clean GaN(10-10), reaction Al(CH3)3(g) → Al(CH3)2* + CH3* (dissociative adsorption; Al(CH3)2 goes to the N atom and CH3 to the Ga atom) at two top atoms that surface each other across a trough (bare Ga and bare N), 1.32 nm² cell | HSE06-D3(BJ)//r2SCAN+rVV10 (remark: r2SCAN+rVV10 missed its lab check on barriers) | Ea from the adsorbed state 0.08 eV | ETS relative to separated reactants -2.20 eV | backward reaction barrier 0.40 eV
amorphous Si3N4 with surface densities of 4.3 NH2 and 4.3 NH per nm², reaction N-H* + PCl3 → N-PCl2* + HCl, 1.16 nm² cell | HSE06-D3(BJ)//r2SCAN+rVV10 (remark: r2SCAN+rVV10 missed its lab check on barriers; its edge-sharing tetrahedra may be unusually reactive; one patch of a glass that a learned potential made; the adsorbed molecule has a nearly broken bond; the slab has a lower form) | activation barrier relative to the adsorbed state 0.55 eV
Si(100)-(2×1) slab fully F-capped at the dimers, one F per dimer atom, etch step F2(g) → F (on a further Si and a further Si) + F (on the site's own Si), with the surface's Si-Si parted (the first reaction of F2 near the Si-Ge back bond of (*Ge)2SiF2; once the site has reacted with 1 F2; Ge in place of three of the site's Si neighbours), 1.18 nm² cell | RPBE//r2SCAN+rVV10 (remark: r2SCAN+rVV10 missed its lab check on barriers; another bond may react more easily; the saddle may be that of another motion) | Ea from the adsorbed state 0.17 eV | transition state energy with respect to the separated reactants 0.33 eV | backward reaction barrier 5.52 eV | overall barrier (largest rise from any state to a later one) 0.33 eV
fluorinated monoclinic ZrO2(-111), with 18.0 F per nm², etch step *ZrF5 + *O + HF(g) + HF(g) → *ZrF5-F + *O-H + HF(g) (HF splitting its H-F bond over ZrF5 and O, with a second HF as the proton's relay), 1.33 nm² cell | r2SCAN+rVV10 (remark: not checked against measurements; a higher saddle may lie on the way; other bonds change too; the barrier may be largely the molecule's release from another site; the saddle covers only a later part of the step; the surface is metastable, as it has a lower form) | Ea (from the adsorbed state) 1.83 eV | TS energy relative to isolated reactants 0.25 eV
H-terminated Si0.5Ge0.5(100)-(2×1) (one H per dimer atom), reaction Si-H* + aniline → Si-NHPh* + H2, 1.22 nm² cell | rev-vdW-DF2//r2SCAN+rVV10 (remark: r2SCAN+rVV10 missed its lab check on barriers; one random arrangement of the alloy) | activation barrier relative to the adsorbed state 1.57 eV | ETS relative to the separated reactants 1.19 eV
hydroxylated (101) surface of α-cristobalite SiO2, 4.9 OH nm⁻², all single silanols, reaction O-H* + SiMe3Cl + NH3 → O-SiMe3* + NH3·HCl (first ligand exchange), 1.63 nm² cell | RPBE//r2SCAN+rVV10 (remark: r2SCAN+rVV10 missed its lab check on barriers; a higher saddle may lie on the way; the saddle covers only a later part of the step) | activation energy relative to the initial point of the path 1.41 eV | ETS relative to separated reactants 0.99 eV | activation energy of the reverse reaction starting from the adsorbed products 1.28 eV
pristine Cu(111), reaction RuCp2 → Ru(C5H5)* + C5H5* (RuCp2 = bis(cyclopentadienyl)ruthenium), 0.88 nm² cell | r2SCAN+rVV10 (remark: this method missed its lab check on barriers; the saddle may be that of another motion) | activation barrier relative to the adsorbed state 2.56 eV | ETS relative to the separated reactants 1.75 eV
hydroxylated wurtzite ZnO(0001), with 5.6 bridging OH per nm², reaction O-H* + SnI4 → O-SnI3* + HI (first ligand exchange), 1.08 nm² cell | ωB97M-V//r2SCAN+rVV10 (remark: r2SCAN+rVV10 missed its lab check on barriers; the polar slab has an unscreened field) | ΔE‡ (from an intermediate) 2.47 eV | ETS relative to separated reactants -0.99 eV | ΔE‡_rev (referenced to an intermediate) 1.01 eV | overall energy barrier including desorption (largest rise from any state to a later one) 2.47 eV
F-terminated TiN(111) (a full F monolayer on the sites of the next N layer), reaction Mo(CO)6 → Mo(CO)5* + CO, 0.93 nm² cell | RPBE//r2SCAN+rVV10 (remark: r2SCAN+rVV10 missed its lab check on barriers; the saddle may be that of another motion) | activation barrier relative to the adsorbed state 1.72 eV | ETS relative to the separated reactants 1.98 eV
Co(0001) surface with a full monolayer of hydrogen adsorbed at fcc sites, reaction BuSH → SH* + C4H9* (BuSH = butanethiol), 0.84 nm² cell | RPBE//r2SCAN+rVV10 (remark: r2SCAN+rVV10 missed its lab check on barriers) | activation barrier relative to the adsorbed state 2.29 eV | ETS relative to the separated reactants 2.60 eV
4H-SiC(0001) with bilayer-height steps and H termination away from the reaction site, reaction H(g) + Cl* → HCl(g) (abstraction by a radical) at a surface C atom at a step's edge, a neighbouring C bears H, 2.62 nm² cell | HSE06-D3(BJ)//r2SCAN+rVV10 (remark: r2SCAN+rVV10 missed its lab check on barriers) | Ea from the adsorbed state 0.10 eV | ETS relative to separated reactants 0.08 eV | activation energy of the reverse reaction starting from the adsorbed products 1.52 eV | overall energy barrier including desorption (largest rise from any state to a later one) 0.20 eV
amorphous MoO3 with 4.1 OH per nm² (a model of molybdenum's native oxide), reaction O-H* + HfCp2Me2 → O-Hf(C5H5)2Me* + CH4 (HfCp2Me2 = bis(cyclopentadienyl)dimethylhafnium), 1.46 nm² cell | HSE06-D3(BJ)//r2SCAN+rVV10 (remark: r2SCAN+rVV10 missed its lab check on barriers; from a constrained structure, not a true saddle; one patch of a glass that a learned potential made) | activation barrier relative to the adsorbed state 0.73 eV | ETS relative to the separated reactants -0.22 eV
bare cubic TaN(100), distorted, etch step *NH + HCl(g) → Cl (on 1 Ta) + *NH-H (HCl splitting its H-Cl bond; once the site has reacted with 1 HCl), 1.54 nm² cell | r2SCAN+rVV10 (remark: not checked against measurements; a barrierless path may exist; the ideal slab's distortion is peculiar to this cell) | Ea from the adsorbed state 0.26 eV | transition state energy with respect to the separated reactants -0.10 eV | backward reaction barrier 2.36 eV | overall barrier (largest rise from any state to a later one) 0.26 eV
non-crystalline HfO2 with 6.7 surface OH groups per square nanometer, reaction O-H* + GaMe3 → O-GaMe2* + CH4 (GaMe3 = trimethylgallium), 1.19 nm² cell | rev-vdW-DF2//r2SCAN+rVV10 (remark: r2SCAN+rVV10 missed its lab check on barriers; one patch of a glass that a learned potential made) | activation barrier relative to the adsorbed state 0.45 eV | ETS relative to the separated reactants -0.43 eV
pristine Mo(110) surface, reaction SiH4 → SiH3* + H* (dissociative adsorption), 1.12 nm² cell | r2SCAN+rVV10 (remark: this method missed its lab check on barriers) | Ea from the adsorbed state 0.00 eV | ETS relative to separated reactants -2.78 eV | backward reaction barrier 0.38 eV
non-crystalline Ta2O5 with 4.7 surface OH groups per square nanometer, reaction C4H9S* + H2O → BuSH + OH* at a full inhibitor layer of butanethiol (bound by BuSH + OH* → C4H9S* + H2O; 3.1 per nm²), 1.27 nm² cell | ωB97M-V//r2SCAN+rVV10 (remark: r2SCAN+rVV10 missed its lab check on layers' densities and losses; one patch of a glass that a learned potential made; the slab has a lower form) | activation barrier relative to the adsorbed state 0.72 eV | ETS relative to the separated reactants -0.17 eV | energy of the adsorbed products relative to the separated reactants -0.79 eV | reaction energy including product desorption, relative to the separated reactants 0.09 eV | desorption energy E_des of the gas-phase product 0.88 eV
bare Ru(0001), reaction Ti(NMe2)4 → Ti(NMe2)3* + NMe2* (Ti(NMe2)4 = tetrakis(dimethylamido)titanium), 1.01 nm² cell | r2SCAN+rVV10 (remark: this method missed its lab check on barriers; crowded by its periodic images) | activation barrier relative to the adsorbed state 0.75 eV
slab of Ge(111) whose top-layer atoms are each capped with one H, etch step (*Ge)3GeH + HF(g) → (*Ge)3GeF + H2(g) (HF replacing H), 1.25 nm² cell | RPBE//r2SCAN+rVV10 (remark: r2SCAN+rVV10 missed its lab check on barriers) | Ea (from the adsorbed state) 1.41 eV | TS energy relative to isolated reactants 1.43 eV | reverse barrier height measured from the adsorbed product state 1.75 eV
non-crystalline InGaZnO4 with 6.9 surface OH per nm², reaction O-H* + O-SiH2(NHtBu)* → (O)2SiH2* + tBuNH2 (later ligand exchange; following O-H* + SiH2(NHtBu)2 → O-SiH2(NHtBu)* + tBuNH2; the grafted Si is bonded to one O of the surface), 1.16 nm² cell | HSE06-D3(BJ)//r2SCAN+rVV10 (remark: r2SCAN+rVV10 missed its lab check on barriers; may be largely strain; one patch of a glass that a learned potential made; the saddle covers only part of the step) | reaction barrier 0.66 eV | activation energy of the reverse reaction starting from the adsorbed products 0.06 eV
clean silicon (001) 2×1 surface with one antimony atom just beneath the site, reaction SiH4(g) → SiH3* + H* (dissociative adsorption) at the two atoms of one dimer (bare Si and bare Si), 2.36 nm² cell | rev-vdW-DF2//r2SCAN+rVV10 (remark: r2SCAN+rVV10 missed its lab check on barriers; a barrierless path may exist; its electronic state is in doubt) | Ea from the adsorbed state 0.41 eV | ETS relative to separated reactants 0.09 eV | backward reaction barrier 1.88 eV | overall energy barrier (largest rise from any state to a later one) 0.41 eV
AlN(0001) with θ(NH2) = 0.75 and θ(NH3) = 0.25 per top-layer Al atom, reaction N-H* + HfCp2Cl2 → N-Hf(C5H5)Cl2* + CpH (with that N pulled off the surface, so that the unit has no bond to the surface; HfCp2Cl2 = dichlorobis(cyclopentadienyl)hafnium), 1.00 nm² cell | optB88-vdW//r2SCAN+rVV10 (remark: r2SCAN+rVV10 missed its lab check on barriers; a higher saddle may lie on the way; a lower path may exist; the polar slab has an unscreened field) | activation barrier relative to the adsorbed state 2.78 eV | ETS relative to the separated reactants 1.91 eV
uncovered InAs(110) surface, reaction MoO2Cl2 → MoO2Cl* + Cl* (dissociative adsorption), 1.57 nm² cell | rev-vdW-DF2//r2SCAN+rVV10 (remark: r2SCAN+rVV10 missed its lab check on barriers) | Ea from the adsorbed state 0.21 eV | ETS relative to separated reactants -0.95 eV | backward reaction barrier 0.51 eV
clean Si0.75Ge0.25(001) surface with (2×1) periodicity, reaction BH3(g) → BH2* + H* (dissociative adsorption) at the two atoms of one dimer (bare Si and bare Si), 2.41 nm² cell | r2SCAN+rVV10 (remark: this method missed its lab check on barriers; one random arrangement of the alloy) | Ea from the adsorbed state 0.09 eV | ETS relative to separated reactants -2.09 eV | backward reaction barrier 0.02 eV
clean Si(001)-2×1, with its top layer of Ge, reaction Sb (adatom) + Ge (top layer) → Sb (top layer) + Ge (adatom) (an adatom's exchange into the top layer), 2.36 nm² cell | rev-vdW-DF2//r2SCAN+rVV10 (remark: not checked against measurements) | reaction barrier 0.69 eV | backward reaction barrier 0.79 eV
clean (110) facet of rutile-structured TiO2, etch step *OH + *OH → *O + H2O(g) (H2O forming from OH and a neighbouring OH; once the site has reacted with 2 HF), 1.15 nm² cell | ωB97M-V//r2SCAN+rVV10 (remark: not checked against measurements; sensitive to the slab's thickness; the initial surface may have a lower form) | activation energy Ea 1.56 eV | Ea,rev (from the adsorbed products) 0.98 eV
fluorinated rutile SnO2(110) surface with 4.7 terminal and 4.7 bridging F atoms per nm², etch step *SnF + HCl(g) → *SnF-Cl + H (on 1 F) (HCl splitting its H-Cl bond), 1.29 nm² cell | RPBE//r2SCAN+rVV10 (remark: not checked against measurements; sensitive to the slab's thickness) | Ea from the adsorbed state 1.45 eV | transition state energy with respect to the separated reactants 1.47 eV
clean Si(001)-2×1, strained by −1.5% in its plane, reaction Sn (adatom) + Si (top layer) → Sn (top layer) + Si (adatom) (an adatom's exchange into the top layer), 2.29 nm² cell | r2SCAN+rVV10 (remark: not checked against measurements; a bare dimer is flat rather than buckled in some state; a spin crossing wasn't calculated) | ΔE‡ (from an intermediate) 1.31 eV | backward reaction barrier 1.03 eV | overall energy barrier (largest rise from any state to a later one) 1.31 eV
amorphous Si2N2O with 1.7 NH2, 3.4 OH and 3.4 NH per nm², reaction O-H* + Si3H8 → O-SiH(SiH3)2* + H2, 1.18 nm² cell | optB88-vdW//r2SCAN+rVV10 (remark: r2SCAN+rVV10 missed its lab check on barriers; its edge-sharing tetrahedra may be unusually reactive; one patch of a glass that a learned potential made; the slab has a lower form) | activation barrier relative to the adsorbed state 1.48 eV | ETS relative to the separated reactants 0.76 eV
methyl-terminated OSG (SiCOH) with Me/Si ≈ 0.67 (Si27C18O45H54 cell), reaction Si-O + HBr → Si-Br + H-O of one molecule with one Si-O bond, at the bond with the lowest transition state found | r2SCAN+rVV10 (remark: barely checked against measurements; the glass is a bond-switching model; probably about 0.2 eV too low, to judge by coupled cluster on molecules) | activation energy relative to the molecule's lowest-energy state next to the bond 0.87 eV
diamond(111), with one H on each top C atom, reaction C-H* + HfCl4 → C-HfCl3* + HCl (ligand exchange on a hydrogen-ended surface), 0.88 nm² cell | r2SCAN+rVV10 (remark: not checked against measurements) | Ea from the adsorbed state 3.67 eV | ETS relative to separated reactants 3.27 eV | activation energy of the reverse reaction starting from the adsorbed products 1.08 eV | overall energy barrier including desorption (largest rise from any state to a later one) 3.67 eV
non-crystalline Al2O3 with 7.2 surface OH groups per square nanometer, reaction C5H7O2* + H* → Hacac at a full inhibitor layer of acetylacetone (enol) (bound by Hacac + OH* → C5H7O2* + H2O; 3.6 per nm²), 1.11 nm² cell | ωB97M-V//r2SCAN+rVV10 (remark: r2SCAN+rVV10 missed its lab check on layers' densities and losses; one patch of a glass that a learned potential made; the slab has a lower form) | activation energy barrier 1.21 eV | energy of reaction to the adsorbed products 0.52 eV | reaction energy with products at infinite separation 1.32 eV | desorption energy E_des of the gas-phase product 0.80 eV
Au(111) with 0.9 F/nm² on the terrace, etch step *AuF2 + *F → AuF3(g) (the Au is an adatom, and takes F from the terrace), 1.16 nm² cell | RPBE//r2SCAN+rVV10 (remark: not checked against measurements) | activation energy Ea 0.64 eV | Ea,rev (from the adsorbed products) 0.27 eV | overall barrier including desorption (largest rise from any state to a later one) 1.93 eV